Calculated properties

Crystal	Case	Functional	Result
gaseous CoF3	name: cobalt trifluoride	ωB97M-V//ωB97X-D3(BJ)	Co 3d character of the orbital vacated on vertical ionization 85 %; Co 4s character of the orbital vacated on vertical ionization 8 %; F 2p character of the orbital vacated on vertical ionization 7 %; root-mean-square radius of the orbital emptied on vertical ionisation 0.8 Å
gaseous CoCl2(NCMe)	name: (acetonitrile)dichlorocobalt	ωB97M-V//ωB97X-D3(BJ)	Co 3d character of the orbital vacated on vertical ionization 79 %; Cl 3p character of the orbital vacated on vertical ionization 16 %; Co 4s character of the orbital vacated on vertical ionization 4 %; root-mean-square radius of the orbital emptied on vertical ionisation 1.2 Å
gaseous Co(PF3)3	name: tris(trifluorophosphine)cobalt	ωB97M-V//ωB97X-D3(BJ)	Co 3d character of the orbital vacated on vertical ionization 65 %; P 3p character of the orbital vacated on vertical ionization 17 %; F 2p character of the orbital vacated on vertical ionization 6 %; P 3s character of the orbital vacated on vertical ionization 4 %; fraction of the orbital vacated by vertical ionization not spanned by the occupied free-atom shells 7 %; root-mean-square radius of the orbital emptied on vertical ionisation 1.4 Å
gaseous CoI	name: cobalt monoiodide	ωB97M-V//ωB97X-D3(BJ)	Co 3d character of the orbital vacated on vertical ionization 79 %; Co 4s character of the orbital vacated on vertical ionization 17 %; root-mean-square radius of the orbital emptied on vertical ionisation 1.1 Å
gaseous Co(MeCp)2	name: bis(methylcyclopentadienyl)cobalt	ωB97M-V//ωB97X-D3(BJ)	Co 3d character of the orbital vacated on vertical ionization 54 %; C 2p character of the orbital vacated on vertical ionization 45 %; root-mean-square radius of the orbital emptied on vertical ionisation 1.7 Å
gaseous CoHCl	name: chlorohydridocobalt	ωB97M-V//ωB97X-D3(BJ)	Co 3d character of the orbital vacated on vertical ionization 75 %; Cl 3p character of the orbital vacated on vertical ionization 24 %; root-mean-square radius of the orbital emptied on vertical ionisation 1.2 Å
gaseous CoCl2(AsH3)	name: (arsine)dichlorocobalt	ωB97M-V//ωB97X-D3(BJ)	Co 3d character of the orbital vacated on vertical ionization 81 %; Cl 3p character of the orbital vacated on vertical ionization 15 %; root-mean-square radius of the orbital emptied on vertical ionisation 1.2 Å
gaseous Co(allyl)(CO)2	name: (allyl)dicarbonylcobalt	ωB97M-V//ωB97X-D3(BJ)	Co 3d character of the orbital vacated on vertical ionization 89 %; Co 4s character of the orbital vacated on vertical ionization 8 %; root-mean-square radius of the orbital emptied on vertical ionisation 0.9 Å
gaseous Co(MeCp)	name: (methylcyclopentadienyl)cobalt	ωB97M-V//ωB97X-D3(BJ)	Co 3d character of the orbital vacated on vertical ionization 92 %; C 2p character of the orbital vacated on vertical ionization 6 %; root-mean-square radius of the orbital emptied on vertical ionisation 1.0 Å
gaseous CoH(CO)4	name: tetracarbonylhydridocobalt	ωB97M-V//ωB97X-D3(BJ)	Co 3d character of the orbital vacated on vertical ionization 66 %; C 2p character of the orbital vacated on vertical ionization 15 %; O 2p character of the orbital vacated on vertical ionization 11 %; C 2s character of the orbital vacated on vertical ionization 5 %; root-mean-square radius of the orbital emptied on vertical ionisation 1.4 Å
gaseous Co(O2CH)2	name: bis(formato)cobalt	ωB97M-V//ωB97X-D3(BJ)	Co 3d character of the orbital vacated on vertical ionization 90 %; Co 4s character of the orbital vacated on vertical ionization 5 %; root-mean-square radius of the orbital emptied on vertical ionisation 0.9 Å
gaseous CoF(NH2)	name: amidofluorocobalt	ωB97M-V//ωB97X-D3(BJ)	Co 3d character of the orbital vacated on vertical ionization 90 %; F 2p character of the orbital vacated on vertical ionization 9 %; root-mean-square radius of the orbital emptied on vertical ionisation 0.9 Å